formula	space group	functional	ΔH_f [eV atom⁻¹]
Fe7V6	#166	PET-OMat-S (machine-learned potential)	-0.12